{"formula": "Zr4InB2Se", "sg": "P-6m2", "xc": "GGA-PBEsol", "bulk modulus B_0 [GPa]": 118}
{"formula": "Sr3As2P", "sg": "P-62m", "xc": "GGA-PBEsol", "bulk modulus B_0 [GPa]": 45}
{"formula": "BiAgCuKCl6", "sg": "R3", "xc": "PET-OMAD-S (machine-learned potential)", "bulk modulus B_0 [GPa]": 10}
{"formula": "NiPt2Si6", "sg": "P-3m1", "xc": "GGA-PBEsol", "bulk modulus B_0 [GPa]": 162}
{"formula": "Ga3Al3P2Sb4", "sg": "P3m1", "xc": "GGA-PBEsol", "bulk modulus B_0 [GPa]": 59}
{"formula": "AlGa2In2P5", "sg": "R3m", "xc": "GFN1-xTB (tight binding)", "bulk modulus B_0 [GPa]": 70}
{"formula": "Hg5SeTe4", "sg": "I-4", "xc": "PET-OMAD-S (machine-learned potential)", "bulk modulus B_0 [GPa]": 41}
{"formula": "GaCdNaTe3", "sg": "Cm", "xc": "MACE-MPA-0 (machine-learned potential)", "remark": "doubtful: the cell is unstable against strain in DFT", "bulk modulus B_0 [GPa]": 26}